DD-RSH-CAM run on wurtzite InN (P63mc), interstitial Fe (remark: an unsure finite-size correction; a lower state may be missing; a charge may not be stable; this method missed its lab check on levels) finished: zero phonon line (electron capture at charge +3) = 0.43 eV, relaxation energy (electron capture at charge +3) = 0.46 eV, mean phonon energy (electron capture at charge +3) = 62 meV, lower bound on the Huang Rhys factor (electron capture at charge +3) = 7.4, classical barrier to nonradiative capture (electron capture at charge +3) = 0.00 eV
r2SCAN-D4//PBE0-D3(BJ) run on the gas-phase reaction [MnBr2]2 → 2 MnBr2 (remark: not checked against measurements; a ground state's spin is unsure) finished: dissociation enthalpy at 298 K = 141.7 kJ/mol
LAK on r2SCAN geometries run on non-crystalline InGaZnO4 formed by cooling at 270 kelvin per picosecond, O atom (bonded to 2 In and 1 Zn; 2.78 Å from the defect) at an O vacancy holding one H (charge +1; as H on metal; the missing O was bonded to 1 In, 1 Ga and 2 Zn; nearest metals Ga at 1.9 Å, In at 2.2 Å, Zn at 2.3 Å, Zn at 2.5 Å and Zn at 3.6 Å) (remark: such values missed their lab check; a learned potential made the glass; includes a lasting rearrangement of the glass) finished: quadrupole coupling C_Q of ¹⁷O = 4.84 MHz
ωB97M-V/C-PCM//B3LYP-D4 run on the aqueous cleavage of the Si-Si bond of Si(SiH3)2(OH)-SiH3 (a cluster model of silicon) by HF2⁻, 2 further explicit waters, etchant at 1 mol/L, associative path (remark: this method missed its lab check; the change with temperature is unreliable) finished: log10 of the Eyring rate per bond in s⁻¹ (80 °C, 1 mol/L of etchant) = 1.1
r2SCAN+rVV10 run on SbEt3 adsorbed on bare Cu(111), coverage 0.67 per nm², intact (remark: this method missed its lab check) finished: adsorption energy (negative if bound) = -1.94 eV
RPBE run on Al_Ir at the Σ3 (112)[1-10] STGB in CsCl-type IrAl, one antisite atom per 0.88 nm² (remark: not checked against measurements) finished: segregation energy from a substitutional site in bulk IrAl (negative if bound) (most stable site) = -1.04 eV
ωB97X-D3(BJ) run on SiH3N(CH3)2 + SiHCl3 → SiH3SiCl3 + HN(CH3)2 (silylation, gas phase) finished: transition-state entropy at 298 K and 1 bar (relative to the separated reactants, singlet path, step 1 of 2) = -170.6 J/(mol K), zero-point contribution to the transition-state enthalpy (relative to the separated reactants, singlet path, step 1 of 2) = 14.6 kJ/mol
ωB97M-V/SMD//B3LYP-D4 with no outer waters run on C6H12NO4⁻ in aqueous solution, singlet, protonated at alcohol O ×2; ligand, in any protonation state: bicinate finished: HOMO energy = -7.805 eV, LUMO energy (may be a diffuse state) = 1.123 eV, continuum solvation energy = -266.5 kJ/mol, dipole moment (about the center of mass) = 12.23 D
r2SCAN on r2SCAN+rVV10 geometries run on freestanding Hf0.5Zr0.5O2 membrane with (011) faces and 8 cation layers, derived from the polar oIII polymorph (Pca2_1), polar axis c, Hf and Zr in alternate planes, with 3 × (O replaced by 2 F) on each face per 37 Å² cell (remark: not checked against measurements; includes the effect of the field from its faces' net charge; rough, as the bare film leaves this phase) finished: energy change from the bare film (per O replaced by 2 F, taking up HF and giving off H2O, negative if favorable) = -1.753 eV
r2SCAN-D4//ωB97X-D3(BJ) run on gas-phase OH⁺ formation via e⁻ + SiOCl(OH) → SiOCl + OH⁺ + 2e⁻ (remark: not checked against measurements) finished: thermochemical threshold energy at 0 K = 18.02 eV
PBEsol run on S substituting for Si at the coincidence interface of tetragonal MoSi2(110) with Ti(0001), one solute atom per 0.71 nm², matched at 4:9 surface cells, rotated by 0.1°, Ti strained by 2.8% and 2.5% (remark: not checked against measurements; an idealized interface, with no sites tried inside the Ti; a lower structure may exist; a lower, rearranged form isn't counted) finished: segregation energy from a substitutional site in bulk MoSi2 (negative if bound) (most stable site) = -1.68 eV
r2SCAN+rVV10 run on InMe3 adsorbed on fluorinated bixbyite In2O3(111), with 10.1 F per nm², coverage 0.56 per nm², reacted: split into InC2H6 (on F and O) and CH3 (on O), 1 In-C bond opened (remark: not checked against measurements; electrons probably enter the slab's conduction band, so it's sensitive to the cell and method; one of several forms of this termination; other products may be lower) finished: reactive adsorption energy from the gas (negative if exothermic) = -2.18 eV
transition-state theory on r2SCAN+rVV10 run on Ta2O5 glass, reaction Ta-O + NH3 → Ta-NH2 + H-O of one molecule with one Ta-O bond, at one 2.07 Å bond picked as typical, with the attacked Ta bonded to 6 O, and the leaving O to 3 Ta at angles of 106° and 106° to the bond (remark: not checked against measurements; a learned potential made the glass; other bonds change too; may be several orders of magnitude too high; the search is unsure in glasses with a metal; includes the molecule's move from another atom, where it may react more easily; rough, as the saddle's unstable mode wasn't resolved; the attacked bond doesn't fully break; a higher saddle may lie on the way; no tunnelling or back reaction) finished: log10 of the rate constant in s⁻¹ (once the molecule is beside the bond, 25 °C) = -7.9
HSE06 run on O-vacancy defect in an a-Ga-Zn-O film composition of Ga:Zn = 1:2 (atomic), mean over 4 sites with 4 Zn around the O site (remark: a learned potential made the glass; not checked against measurements; the RPA puts such levels lower in energy) finished: transition level below conduction band (+2/0) = 0.30 eV, transition level below conduction band (+2/0, after any downhill hop at each charge) = 0.24 eV, transition level below conduction band (+2/0, with both charges kept at one site) = 0.32 eV
harmonic transition-state theory on RPBE//rev-vdW-DF2 run on surface reaction CHCHCHCHCCC* + O* ⟶ CCHCHCHCCC* + OH* on the Mo(110) slab finished: log10 of the forward rate constant in s⁻¹ (200 °C, per site at unit coverages) = -1.2, log10 of the forward rate constant in s⁻¹ (300 °C, per site at unit coverages) = 1.3, log10 of the forward rate constant in s⁻¹ (400 °C, per site at unit coverages) = 3.0, log10 of the backward rate constant in s⁻¹ (300 °C, per site at unit coverages) = 6.9
transition-state theory on r2SCAN+rVV10 run on bare Ru(0001), reaction Ru(chd)(CO)3 → Ru(chd)(CO)2* + CO* (Ru(chd)(CO)3 = tricarbonyl(1,3-cyclohexadiene)ruthenium) at a full inhibitor layer of aniline (bound by aniline → C6H6N* + ½ H2; 1.9 per nm²), less one molecule per cell,, 1.57 nm² cell, gas at 10 Pa (remark: not checked against measurements; with estimated vibrations) finished: Arrhenius activation energy of the reaction from the adsorbed state (250 °C) = 0.10 eV, log10 of the prefactor of the reaction from the adsorbed state in s⁻¹ (250 °C) = 13.1, log10 of the rate constant of the reaction from the adsorbed state in s⁻¹ (250 °C) = 12.1, log10 of the reverse rate constant in s⁻¹ (250 °C) = 7.5, log10 of the reaction probability per collision (250 °C) = 0.0